Computed values

DFT (r2SCAN) run on amorphous In-Ga-Zn-O (In:Ga:Zn = 3:1:1), In atom (bonded to 5 O; 2.97 Å from the defect) at an O vacancy with one H 3.9 Å away (charge +1; as H on metal; the missing O was bonded to 1 In and 3 Zn; the metals nearest to the vacant site are Zn at 2.0 Å, Zn at 2.1 Å, Zn at 2.4 Å, In at 2.5 Å and In at 3.0 Å) (remark: not checked against measurements; a learned potential made the glass; without the cell's charged background, about 0.2 eV higher per unit of positive charge; with the core hole its sign may differ) finished: initial-state contribution to the In 1s binding energy shift from the average over In atoms in the defect-free film = 0.06 eV, In 1s binding energy shift in the initial-state approximation, relative to the same atom without the defect = 0.24 eV
DFT (r2SCAN) run on amorphous InGaZnO₄, In atom (bonded to 6 O; 3.92 Å from the defect) at an O vacancy (charge +2; the missing O was bonded to 2 Ga and 1 Zn; nearest metals Zn at 2.1 Å, Ga at 2.4 Å, Zn at 2.9 Å, Ga at 2.9 Å and In at 3.1 Å) (remark: not checked against measurements; a learned potential made the glass; without the cell's charged background, about 0.2 eV higher per unit of positive charge; with the core hole its sign may differ) finished: initial-state contribution to the In 1s binding energy shift from the average over In atoms in the defect-free film = -0.43 eV, In 1s binding energy shift in the initial-state approximation, relative to the same atom without the defect = 0.04 eV
DFT (r2SCAN) run on amorphous In-Ga-Zn-O (In:Ga:Zn = 2:1:3), In atom (bonded to 5 O; 3.55 Å from the defect) at an O vacancy holding one H (charge -1; as H on metal; the missing O was bonded to 1 In and 3 Zn; nearest metals Zn at 2.0 Å, Zn at 2.2 Å, In at 2.2 Å, Zn at 2.4 Å and Zn at 3.2 Å) (remark: not checked against measurements; a learned potential made the glass; it may ionize in a larger cell; metals trap two of the electrons, and in HSE06 such forms are almost never as stable as charge +1; without the cell's charged background, about 0.2 eV higher per unit of positive charge; with the core hole its sign may differ) finished: initial-state contribution to the In 1s binding energy shift from the average over In atoms in the defect-free film = 0.38 eV, In 1s binding energy shift in the initial-state approximation, relative to the same atom without the defect = 0.16 eV
DFT (r2SCAN) run on amorphous indium zinc oxide with an atomic In:Zn ratio of 1:2, In atom (bonded to 6 O; 3.81 Å from the defect) at an O vacancy holding two H (charge 0; as two H on metals; the missing O was bonded to 2 In and 2 Zn; nearest metals In at 2.1 Å, Zn at 2.2 Å, Zn at 2.4 Å, In at 2.8 Å and Zn at 3.0 Å) (remark: not checked against measurements; a learned potential made the glass; includes a lasting rearrangement of the glass; with the core hole its sign may differ) finished: initial-state contribution to the In 1s binding energy shift from the average over In atoms in the defect-free film = -0.17 eV, In 1s binding energy shift in the initial-state approximation, relative to the same atom without the defect = -0.21 eV
DFT (r2SCAN) run on amorphous indium gallium oxide with an atomic In:Ga ratio of 1:1, In atom (bonded to 5 O; 3.55 Å from the defect) at an O vacancy (charge +2; the missing O was bonded to 3 Ga; nearest metals Ga at 2.0 Å, Ga at 2.2 Å, Ga at 2.3 Å, Ga at 3.2 Å and In at 3.5 Å) (remark: not checked against measurements; a learned potential made the glass; without the cell's charged background, about 0.2 eV higher per unit of positive charge; with the core hole its sign may differ) finished: initial-state contribution to the In 1s binding energy shift from the average over In atoms in the defect-free film = 0.14 eV, In 1s binding energy shift in the initial-state approximation, relative to the same atom without the defect = -0.02 eV
DFT (r2SCAN) run on amorphous indium gallium oxide with an atomic In:Ga ratio of 2:1, In atom (bonded to 5 O; to 6 O without the defect; 2.52 Å from the defect) at an O vacancy (charge +2; the missing O was bonded to 2 In and 1 Ga; nearest metals Ga at 2.0 Å, In at 2.0 Å, In at 2.5 Å, In at 3.4 Å and In at 3.4 Å) (remark: not checked against measurements; a learned potential made the glass; without the cell's charged background, about 0.2 eV higher per unit of positive charge; with the core hole its sign may differ) finished: initial-state contribution to the In 1s binding energy shift from the average over In atoms in the defect-free film = 0.22 eV, In 1s binding energy shift in the initial-state approximation, relative to the same atom without the defect = 0.40 eV
DFT (r2SCAN) run on amorphous In-Ga-Zn-O (In:Ga:Zn = 4:1:1), In atom (bonded to 6 O; to 5 O without the defect; 3.29 Å from the defect) at an O vacancy (charge +2; the missing O was bonded to 2 In and 1 Zn; nearest metals Zn at 1.9 Å, In at 1.9 Å, In at 2.3 Å, In at 3.1 Å and In at 3.2 Å) (remark: not checked against measurements; a learned potential made the glass; without the cell's charged background, about 0.2 eV higher per unit of positive charge; with the core hole its sign may differ) finished: initial-state contribution to the In 1s binding energy shift from the average over In atoms in the defect-free film = 0.50 eV, In 1s binding energy shift in the initial-state approximation, relative to the same atom without the defect = 0.05 eV
DFT (r2SCAN) run on amorphous In-Ga-Zn-O (In:Ga:Zn = 1:3:6), In atom (bonded to 5 O; 2.81 Å from the defect) at an O vacancy holding two H (charge 0; as two H on metals; the missing O was bonded to 3 In and 1 Zn; nearest metals Zn at 2.3 Å, In at 2.3 Å, In at 2.4 Å, In at 2.5 Å and In at 3.0 Å) (remark: not checked against measurements; a learned potential made the glass; with the core hole its sign may differ) finished: initial-state contribution to the In 1s binding energy shift from the average over In atoms in the defect-free film = -0.15 eV, In 1s binding energy shift in the initial-state approximation, relative to the same atom without the defect = -0.03 eV
DFT (r2SCAN) run on amorphous indium gallium oxide with an atomic In:Ga ratio of 1:5, In atom (bonded to 6 O; 3.99 Å from the defect) at an O vacancy (charge +2; the missing O was bonded to 3 Ga; nearest metals Ga at 1.7 Å, Ga at 2.1 Å, Ga at 2.2 Å, Ga at 2.5 Å and Ga at 3.3 Å) (remark: not checked against measurements; a learned potential made the glass; without the cell's charged background, about 0.2 eV higher per unit of positive charge; with the core hole its sign may differ) finished: initial-state contribution to the In 1s binding energy shift from the average over In atoms in the defect-free film = -0.58 eV, In 1s binding energy shift in the initial-state approximation, relative to the same atom without the defect = 0.00 eV
DFT (r2SCAN) run on amorphous In-Ga-Zn-O (In:Ga:Zn = 5:1:6), In atom (with a share of the trapped electrons; neighbours O at 2.10, 2.42, 2.48, 2.49 and 2.56 Å; nearest metal Zn at 2.52 Å; 2.66 Å from the defect) at interstitial H (charge -1; as a hydroxyl; nearest metals Zn at 2.3 Å, Zn at 2.6 Å, In at 2.7 Å, In at 2.9 Å and In at 2.9 Å) (remark: not checked against measurements; a learned potential made the glass; it may ionize in a larger cell; metals trap two of the electrons, and in HSE06 such forms are almost never as stable as charge +1; includes a lasting rearrangement of the glass; without the cell's charged background, about 0.2 eV higher per unit of positive charge; with the core hole its sign may differ) finished: initial-state contribution to the In 1s binding energy shift from the average over In atoms in the defect-free film = 0.41 eV, In 1s binding energy shift in the initial-state approximation, relative to the same atom without the defect = 0.24 eV
DFT (r2SCAN) run on amorphous In-Ga-Zn-O (In:Ga:Zn = 2:3:1), In atom (bonded to 5 O; 3.94 Å from the defect) at interstitial H (charge +1; as a hydroxyl; nearest metals Ga at 2.6 Å, Ga at 2.6 Å, In at 2.7 Å, Zn at 2.8 Å and Ga at 2.8 Å) (remark: not checked against measurements; a learned potential made the glass; includes a lasting rearrangement of the glass; without the cell's charged background, about 0.2 eV higher per unit of positive charge; with the core hole its sign may differ) finished: initial-state contribution to the In 1s binding energy shift from the average over In atoms in the defect-free film = 0.06 eV, In 1s binding energy shift in the initial-state approximation, relative to the same atom without the defect = 0.06 eV
DFT (r2SCAN) run on amorphous In-Ga-Zn-O (In:Ga:Zn = 3:2:1), In atom (with a share of the trapped electrons; neighbours O at 2.11, 2.22 and 2.25 Å; nearest metal In at 2.92 Å; 2.64 Å from the defect) at interstitial H (charge -1; as a hydroxyl; nearest metals Ga at 2.3 Å, Ga at 2.5 Å, In at 2.6 Å, In at 3.1 Å and In at 3.2 Å) (remark: not checked against measurements; a learned potential made the glass; metals trap two of the electrons, and in HSE06 such forms are almost never as stable as charge +1; includes a lasting rearrangement of the glass; without the cell's charged background, about 0.2 eV higher per unit of positive charge; with the core hole its sign may differ) finished: initial-state contribution to the In 1s binding energy shift from the average over In atoms in the defect-free film = 0.35 eV, In 1s binding energy shift in the initial-state approximation, relative to the same atom without the defect = -0.08 eV
DFT (r2SCAN) run on amorphous indium gallium oxide with an atomic In:Ga ratio of 1:2, In atom (bonded to 6 O; 3.59 Å from the defect) at an O vacancy holding two H (charge 0; as two H on metals; the missing O was bonded to 2 Ga; nearest metals Ga at 1.7 Å, Ga at 1.9 Å, Ga at 2.6 Å, In at 3.4 Å and In at 3.5 Å) (remark: not checked against measurements; a learned potential made the glass; includes a lasting rearrangement of the glass; with the core hole its sign may differ) finished: initial-state contribution to the In 1s binding energy shift from the average over In atoms in the defect-free film = -0.39 eV, In 1s binding energy shift in the initial-state approximation, relative to the same atom without the defect = 0.20 eV
DFT (r2SCAN) run on amorphous In2O3, In atom (bonded to 6 O; 3.73 Å from the defect) at an O vacancy (charge +2; the missing O was bonded to 3 In; nearest metals In at 2.0 Å, In at 2.1 Å, In at 2.2 Å, In at 3.4 Å and In at 3.6 Å) (remark: not checked against measurements; a learned potential made the glass; without the cell's charged background, about 0.2 eV higher per unit of positive charge; with the core hole its sign may differ) finished: initial-state contribution to the In 1s binding energy shift from the average over In atoms in the defect-free film = 0.13 eV, In 1s binding energy shift in the initial-state approximation, relative to the same atom without the defect = 0.04 eV
DFT (r2SCAN) run on amorphous indium zinc oxide with an atomic In:Zn ratio of 5:1, In atom (bonded to 6 O; 3.71 Å from the defect) at interstitial H (charge -1; as a hydroxyl; nearest metals Zn at 2.5 Å, In at 2.7 Å, In at 2.9 Å, In at 2.9 Å and In at 3.1 Å) (remark: not checked against measurements; a learned potential made the glass; it may ionize in a larger cell; metals trap two of the electrons, and in HSE06 such forms are almost never as stable as charge +1; includes a lasting rearrangement of the glass; without the cell's charged background, about 0.2 eV higher per unit of positive charge; with the core hole its sign may differ) finished: initial-state contribution to the In 1s binding energy shift from the average over In atoms in the defect-free film = 0.03 eV, In 1s binding energy shift in the initial-state approximation, relative to the same atom without the defect = -0.03 eV
DFT (r2SCAN) run on amorphous indium zinc oxide with an atomic In:Zn ratio of 1:1, In atom (neighbours O at 2.09, 2.11, 2.22, 2.25, 2.27 and 2.47 Å; nearest metal Zn at 3.12 Å; 3.2 Å from the defect) at interstitial H (charge +1; as a hydroxyl; nearest metals In at 2.6 Å, Zn at 2.6 Å, In at 2.6 Å, In at 2.7 Å and In at 3.2 Å) (remark: not checked against measurements; a learned potential made the glass; without the cell's charged background, about 0.2 eV higher per unit of positive charge; with the core hole its sign may differ) finished: initial-state contribution to the In 1s binding energy shift from the average over In atoms in the defect-free film = 0.23 eV, In 1s binding energy shift in the initial-state approximation, relative to the same atom without the defect = 0.75 eV